Calculations on GaN in the flat-layer P6_3/mmc-type hexagonal structure (planarity imposed), with Mg on 16.7% and Si on 16.7% of cation sites (on a wurtzite-phase (0001) template at 0% epitaxial strain, single quasirandom Ga32Mg8Si8N48 supercell) with LDA (remark: the same calculation in HSE06 missed its lab check) yield a calculated band gap (counting any defect levels) of 1.85 eV.
Calculations on an unsupported Ø 0.65 nm nanowire with [111] axial orientation, made of cubic N1 Ta1 (#225) (24 atoms per unit cell, composition Ta12N12) with PBEsol on rescaled r2SCAN geometries (remark: not checked against measurements; partly reconstructed from the ideal cut) yield an excess energy over the bulk crystal (0 K) of 0.982 eV/atom and an excess energy per nominal surface area (0 K) of 2.44 J/m².
Calculations on an In atom (bonded to 6 O at 2.05 to 2.49 Å; 2.5 Å from the defect's centre; 1.5 Å into the amorphous InGa3Zn2O8 from the interface) at an O vacancy with added 2 H (charge +2; 0.1 Å into the amorphous Al2O3 from the interface) in a stack of Al2O3 on InGa3Zn2O8 (both amorphous) with PBEsol ΔSCF on HSE06 geometries (remark: atoms' shifts narrowly missed their lab check; one small model of the interface; includes a wider rearrangement of the stack) yield a core-level In 3d binding-energy shift (relative to the mean line inside the amorphous InGa3Zn2O8 without the defect) of 0.59 eV, an initial-state part of the In 3d shift (relative to the mean line inside the amorphous InGa3Zn2O8 without the defect) of 0.52 eV and a final-state (screening) part of the In 3d shift (relative to the mean line inside the amorphous InGa3Zn2O8 without the defect) of 0.07 eV.
Calculations on SiHCl3 adsorbed on Si-terminated MnP-type RhSi(011) (axes b < a < c) precovered with 10.1 F per nm² (1.58 nm² cell) with optB88-vdW//rev-vdW-DF2 (remark: the same calculation in rev-vdW-DF2 missed its lab check on clean surfaces; the surface itself rearranges; the layer rearranges into a lower form than its reference; may include a further rebuilding of the surface; it binds differently on the clean surface) yield a change in adsorption energy from the clean surface (positive if weaker) of -0.05 eV.
Calculations on Sc(Me-amd)Cp2 adsorbed on Al/Sc-terminated Al3Sc(111) precovered with 15.3 Al per nm² (2.03 nm² cell, Me-amd: N,N'-dimethylacetamidinate) with RPBE//rev-vdW-DF2 (remark: the same calculation in rev-vdW-DF2 missed its lab check on clean surfaces; the surface itself rearranges; the layer rearranges into a higher form than its reference, and a lower one may exist) yield an adsorption energy (negative if bound) of 0.31 eV.
Calculations on the solution-phase reaction H2O2 + Si(OH)3(OSiH3) → H2O + Si(OH)2(OOH)(OSiH3) (solvent: water) (in pure water, 1 M undissociated molecules, continuum solvation only) with LC-ωPBE-D3(BJ)/SMD//B3LYP-D4 (remark: checked against only a few measurements) yield a Gibbs energy of reaction at 25 °C of 27.2 kJ/mol.
With ωB97M-V//r2SCAN+rVV10, we obtain for the reaction O-Co(C5H5)* + HCOOH → O-Co(O2CH)* + CpH (co-reactant's ligand exchange; following O-H* + CoCp2 → O-Co(C5H5)* + CpH; the grafted Co is bonded to one O and one OH of the surface) on alpha-cristobalite SiO2 (101) surface, single silanol coverage 4.9 /nm² (lateral cell area of 1.63 nm²) (remark: r2SCAN+rVV10 missed its lab check on barriers; a lower path may exist; a spin crossing wasn't calculated; the reference surface isn't in its lowest form) a reverse barrier (from the adsorbed products) of 0.37 eV.
With PBEsol, we obtain for B hopping between interstitial positions in zinc-blende GaSb (#216) (path: the lowest for long-range travel, charge +1) (remark: a rival form or path lies close; not checked against measurements) a migration volume (positive if pressure raises the barrier) of 12.9 Å³, a slope of the migration barrier with tensile biaxial strain in the (001) plane (minimum over orientations) of -66 meV/%, a slope of the migration barrier with tensile biaxial strain in the (001) plane (maximum over orientations) of 8 meV/%, a slope of the migration barrier with tensile strain under uniaxial stress along [110] (minimum over orientations) of -65 meV/% and a slope of the migration barrier with tensile strain under uniaxial stress along [110] (maximum over orientations) of 11 meV/%.
With r2SCAN+rVV10 on rescaled rev-vdW-DF2 geometries, we obtain for Nb in place of one Mo atom 4.6 Å below the Mo(100) surface (remark: the same calculation in rev-vdW-DF2 missed its lab check on pure metals) a substitution energy (Nb taken from solid Nb, Mo returned to solid Mo) of -0.22 eV.
With r2SCAN molecular dynamics, we obtain for the recoil ejection of AlF from the surface of clean Al(110) surface after addition of 6.7 F/nm² (outward normal recoil on the AlF moiety as a whole, bridging ligands shared with neighbours included, surface coordination 7 Al-Al/1 F-Al, Al 3.85 Å down from the highest atom, 0.90 nm² surface cell, 0 K, 4.446 eV, one trajectory) a largest displacement in the slab (as the AlF comes clear) of 1.58 Å.
With HSE06 on r2SCAN+rVV10 geometries, we obtain for antipolar orthorhombic (Pbca) HfO2 with Y on 6.25% of the cation sites and Ta on 6.25% of the cation sites (clamped to the polar phase's (001) plane at -2% biaxial strain, in its own lowest orientation, one quasi-random Hf28Y2Ta2O64 cell) (remark: not checked against measurements) a highest filled level relative to the polar Pca21 film's (aligned at the anions) of -0.14 eV and a lowest empty level relative to the polar Pca21 film's (aligned at the anions) of -0.18 eV.
With r²SCAN, we obtain for a Zn atom (bonded to 4 O; 3.48 Å from the defect) at an O vacancy with one H 3.6 Å away (charge -1; as H on metal; the missing O was bonded to 3 In and 1 Ga; the metals nearest to the vacant site are Zn at 1.5 Å, Ga at 1.6 Å, In at 2.5 Å, Zn at 2.8 Å and Zn at 3.5 Å) in a-In–Ga–Zn–O with cation ratio In:Ga:Zn = 3:1:2 (remark: such values missed their lab check; a learned potential made the glass; it may ionize in a larger cell; metals trap two of the electrons, and in HSE06 such forms are almost never as stable as charge +1) a quadrupole coupling C_Q of ⁶⁷Zn of 17.1 MHz and a field-gradient asymmetry η of 0.39.
With HSE06-D3(BJ)//r2SCAN+rVV10, we obtain for the reaction N-SiH2Me* + NH3 → N-SiHMe(NH2)* + H2 (co-reactant's ligand exchange; following N-H* + SiH3Me → N-SiH2Me* + H2; the grafted Si is bonded to one NH of the surface) on NH2/NH-terminated β-Si3N4(0001) (6.0 and 6.0 nm⁻², respectively) (lateral cell size 1.50 nm²) a lowest unoccupied level of the slab (after the step, with any gaseous product gone, relative to vacuum) of -0.81 eV.
Calculations on the As-Ca pair (As_{N}–Ca_{Ga}) in wurtzite GaN (#186) (charge 0, spin 1/2, about C3v symmetry, nucleus: As with 3 Ga at 2.28 Å and 1 Ca at 2.63 Å, part of the defect and with the most spin) with DD-PBE0 on HSE06 geometries yield a quadrupole coupling eQVzz/h of ⁷⁵As of 229 MHz and a net spin on the atom (in its Voronoi cell) of 0.586 electrons.
With r2SCAN+rVV10, we obtain for an MFM capacitor at 0 V (ferroelectric: Pca21 Hf0.5Zr0.5O2 (111), both electrodes: Pt (111)) (6 cation planes thick, ordered alloy, fcc Pt strained to fit the film, abrupt single-domain model, polarization counted from cubic fluorite, with 1/2 H added for each outermost cation at its top interface, polarized away from the top interface, at the interface that the polarization points toward) (remark: not checked against measurements) an areal density of contacts from the film's O to the electrode's Pt of 6.6 per nm², a shortest length of contacts from the film's O to the electrode's Pt of 2.06 Å, a mean length of contacts from the film's O to the electrode's Pt of 2.13 Å, an areal density of contacts from the film's Hf to the electrode's Pt of 13.3 per nm², a shortest length of contacts from the film's Hf to the electrode's Pt of 2.80 Å and a mean length of contacts from the film's Hf to the electrode's Pt of 3.24 Å.
Calculations on the etch step (*C)2(*CF)CF + HF(g) → (*C)(*CF)CF2 + *CH (HF breaking the C-C back bond) on diamond(100)-(2×1), with one F on each dimer atom (1.01 nm² cell) with r2SCAN+rVV10 (remark: charges from the smooth valence density) yield a Bader charge of the reacting F atom at the transition state of -0.59 e and a Bader charge of the reacting H atom at the transition state of 0.48 e.
With r2SCAN with HSE06 band edges, we obtain for Br on the O site (Br_{O}) in orthorhombic ordered Mg0.5Zn0.5O (#26) (chemically ordered alloy, host site 2a with 2 Mg/2 Zn coordination, d_avg = 1.98 Å, Δμ = 0 relative to the pure elements) (remark: not converged with the cell's size; not checked against measurements) a formation energy with Fermi level in mid gap of 2.20 eV and a most stable charge with Fermi level in mid gap of 1 e.
Calculations on a Zn atom (neighbours O at 1.85, 1.97, 1.99 and 2.07 Å; nearest metal Ga at 2.79 Å) in a-In–Ga–Zn–O with cation ratio In:Ga:Zn = 1:4:1 (quenched structure 7, no defects) with r²SCAN (remark: not checked against measurements; a learned potential made the glass) yield an initial-state Zn 1s binding-energy shift (relative to its element's mean in the defect-free film) of 0.22 eV.
With HSE06 on r2SCAN geometries, we obtain for an O atom (of a hydroxyl; neighbours In at 2.17 Å (which has 6 O), In at 2.18 Å (6 O); H at 0.979 Å; 0.98 Å from the defect) at interstitial H (charge -1; as a hydroxyl; nearest metals Ga at 2.6 Å, Ga at 2.7 Å, In at 2.7 Å, In at 2.8 Å and In at 3.2 Å) in amorphous In-Ga-Zn oxide (In:Ga:Zn = 3:1:1) (remark: such values missed their lab check; a learned potential made the glass; metals trap two of the electrons, and in HSE06 such forms are almost never as stable as charge +1) a quadrupole coupling C_Q of ¹⁷O of -5.50 MHz and a field-gradient asymmetry η of 0.32.
With r²SCAN, we obtain for B on C's site next to B on Si's site in 3C-SiC (F-43m) (3C polytype, charge +1, C3v symmetry, atom: the defect's B nearest to Si, with 3 Si as neighbours) (remark: a nearby empty level may soften the modes too much; may depend on the cell's size and k-points) a single-atom (Einstein) wavenumber (stiffest axis, with all other atoms held) of 777 cm-1, a single-atom (Einstein) wavenumber (middle axis, with all other atoms held) of 670 cm-1 and a single-atom (Einstein) wavenumber (softest axis, with all other atoms held) of 348 cm-1.
With r2SCAN+rVV10, we obtain for the reaction P-O + H2S → P-SH + H-O of one molecule with one P-O bond in phosphosilicate glass with one P to eight Si (modelled as Si32P4O74) (at one 1.56 Å bond picked as typical, with the attacked P bonded to 4 O, and the leaving O to 1 P and 1 Si at an angle of 153° to the bond) (remark: this method missed its lab check on reaction energies; the glass is a bond-switching model) a reaction energy (from the free gas and the empty glass, negative if favourable) of 0.75 eV.
With r²SCAN, we obtain for the recoil ejection of H2O from the surface of rearranged form of bare monoclinic HfO2(001), then modified (added HCl: 11.4 per nm²) (entire H2O fragment knocked perpendicularly away from the surface, initially held by 1 O–Hf bond with its O atom 2.31 Å lower than the highest atom, lateral cell area 1.06 nm², 0 K) (remark: not checked against measurements) a frozen-atom removal energy (to take neutral H2O far away with every atom frozen) of 1.81 eV.
With r2SCAN ΔSCF on HSE06 geometries, we obtain for a Si atom (bonded to 1 H at 1.46 Å and 3 O at 1.60 to 1.66 Å; bonded to the added H; 1.4 Å into the amorphous SiO2 from the interface) at interstitial H (charge -1; 1.5 Å into the amorphous SiO2 from the interface) in a stack of m-HfO2(001) on a-SiO2 (remark: atoms' shifts narrowly missed their lab check; one small model of the interface; atoms move off their sites; the frozen core made Si's shifts 12% too large in test molecules) a core-level Si 2p binding-energy shift (relative to the mean line inside the amorphous SiO2 without the defect) of -2.07 eV.
Calculations on the reaction O-H* + WF6 → O-WF5* + HF (first ligand exchange) on amorphous Al2O3 with 7.2 OH/nm² (lateral cell area of 1.11 nm²) with ωB97M-V//r2SCAN+rVV10 (remark: not checked against measurements; one patch of a glass that a learned potential made) yield a reaction energy (from the separated reactants to the separated products, at the best site found) of -1.04 eV.
Calculations on vacancy-mediated Mg diffusion in cubic Ru1 Ti1 (#221) (occupying the Ru lattice site, associated with a missing Ru atom) with optB86b-vdW on r2SCAN geometries (remark: not checked against measurements; an upper bound; activation energies built on it missed their lab check) yield a migration barrier (in all three dimensions) of 4.06 eV and a top of the highest hop in which the guest moves (above the lowest guest-vacancy pair) of 3.26 eV.
With HSE06, we obtain for the Al-Y pair (Al_{Ge}–Y_{Ge}) in α-quartz GeO2 (charge -1, spin 1/2, about C1 symmetry, nucleus: Al with 4 O at 1.72 to 1.81 Å, part of the defect, 1.81 Å from the atom with the most spin) (remark: the isotropic part lacks core polarization) a principal ²⁷Al hyperfine value (smallest in size) of -25.7 MHz, a principal ²⁷Al hyperfine value (middle in size) of -29.4 MHz and a principal ²⁷Al hyperfine value (largest in size) of -30.0 MHz.
With r2SCAN+rVV10, we obtain for 2H-MoS2 (P63/mmc) with Zr on 4.17% of the Mo sites (7.7×10²⁰ cm⁻³) (bulk layered crystal, periodic array of neutral dopants, at the undoped r2SCAN+rVV10 lattice, site symmetry -6m2) (remark: not checked against measurements) a mean nearest-neighbor distance of Zr of 2.510 Å, a displacement of Zr from the lattice site of 0.00 Å and a mean nearest-neighbor distance of the replaced atom in the undoped host of 2.405 Å.
With r2SCAN+rVV10//rev-vdW-DF2, we obtain for HCO* on Si-terminated ZrSi2(021) (c < a < b) (remark: the same calculation in rev-vdW-DF2 missed its lab check) a formation energy (against CH4(g), H2O(g) and H2(g)) of 1.35 eV.
With r2SCAN+rVV10, we obtain for Y-doped rutile TiO2 with 2 Y replacing Ti and 1 O vacancy per 8 formula units (lowest-energy configuration found, (110) film epitaxially strained to RuO2, space group Cm) (remark: not checked against measurements; the rutile cell may be better seen as another phase, as it has trigonal-prismatic sites; the rutile cell is partly reconstructed; for one orientation of the dopants) a strain energy relative to the stress-free cell of 81.7 meV per formula unit and a mean in-plane stress (positive if tensile) of -3.8 GPa.
With r²SCAN, we obtain for B on the Ta site (B_{Ta}) in Aurivillius-phase SrBi2Ta2O9 (#36) (remark: this charge state isn't settled) a local moment on the B atom (charge +3, in its PAW sphere) of 0.00 μB and a local moment on the B atom (charge +1, in its PAW sphere) of -0.01 μB.
With r²SCAN, we obtain for an O atom (bonded to 4 Zn; 3.10 Å from the defect) at interstitial H (charge -1; as a hydroxyl; nearest metals Zn at 2.3 Å, In at 2.4 Å, Zn at 2.5 Å, Zn at 2.6 Å and In at 3.1 Å) in amorphous In-Zn mixed oxide with a molar In-to-Zn ratio of 1:2 (remark: such values missed their lab check; a learned potential made the glass; it may ionize in a larger cell; metals trap two of the electrons, and in HSE06 such forms are almost never as stable as charge +1; includes a lasting rearrangement of the glass) a quadrupole coupling C_Q of ¹⁷O of -2.68 MHz and a field-gradient asymmetry η of 0.24.
With PBEsol (partly with r2SCAN force constants) + T-matrix and Boltzmann transport, we obtain for Au on the In site (Au_{In}) in ZB InAs (neutral defect with 2 unpaired electrons, concentration 1 × 10²⁰ cm⁻³) (remark: the same calculation in r2SCAN missed its lab check; leaves out scattering by the defect's spin or reorientation; from a small supercell, whose images affect the defect strongly; the host's gap nearly or wholly closes in this functional) a mean phonon-defect scattering rate (0.5 THz) of 1.3 ns⁻¹, a mean phonon-defect scattering rate (1 THz) of 81 ns⁻¹, a mean phonon-defect scattering rate (1.5 THz) of 64 ns⁻¹ and a mean phonon-defect scattering rate (2 THz) of 44 ns⁻¹.